Calculated properties

## Sc₆Sb₅Se [C2/m]
DFT (r2SCAN) results
volume: 24.6 A^3/atom

## L12 Ni₃Cu, (111) facet
DFT (r2SCAN) results
electron work function: 4.95 eV

## ErPbH [P6̄m2]
r2SCAN+rVV10 results
remark: 4f moments left out
net magnetization: 0.00 μB/atom

## Rb₂AsS₃ [C2/m]
DFT (r2SCAN) results
ρ: 2.74 g/cm3
decomposition energy (negative if stable): 35 meV per atom
crystal binding energy relative to isolated atoms: 3.14 eV atom⁻¹

## CuMn5S8 [F-43m]
DFT (r2SCAN) results
volume: 18.0 A^3/atom

## Cr₄Al₃ [I4/mmm]
DFT (r2SCAN) results
ρ: 4.69 g/cm3
decomposition energy (negative if stable): 52 meV per atom
crystal binding energy relative to isolated atoms: 3.68 eV atom⁻¹
total DOS at the Fermi energy: 0.31 per eV per atom

## Ca4AsI5 [C2/m]
hybrid DFT (HSE06) results
calculated minimum direct energy gap: 2.83 eV

## monoclinic LiYO2 [P21/c]
DFT (r2SCAN) results
net magnetization: 0.00 μB/atom

## Sc₃TaH₈ [I4/mmm], (112) facet
DFT (r2SCAN) results
surface energy γ: 1.21 J/m²

## Ta₂MnFe₃ [P6₃/mmc]
DFT (r2SCAN) results
net magnetization: 0.34 μB/atom

## hexagonal BaFeO₃, (101̄2) facet
DFT (r2SCAN) results
surface energy γ: 1.07 J/m²

## Zr2Ti2C3 [C2/m]
DFT (r2SCAN) results
bulk modulus B0: 186 GPa